r2SCAN, at 300 K with vibrations predicts that MgZn4S5 (P3m1, no. 156) has a phonon-corrected volume V at 300 K from the r2SCAN meta-GGA of 20.35 Å³/atom.